Simulation summary

Crystal	Space group	lab value	Theory	Result
K₂CuGaP₂	Ibam	-	r2SCAN+rVV10	volumetric mass density 3.53 g/cm^3; formation energy ΔEcp relative to the most competing phases 60 meV per atom; E_coh 3.13 eV atom⁻¹
AsTeI	P3m1	-	optB86b-vdW	calculated Eg 0.9 eV
KTa₂S₄	Pmm2	-	r²SCAN	formation enthalpy -1.4 eV atom⁻¹
MnCl2	P42/mnm	MnCl2 (hexagonal, R-3m): formation enthalpy -481.3 kJ/mol	r2SCAN+rVV10	formation enthalpy -1.7 eV atom⁻¹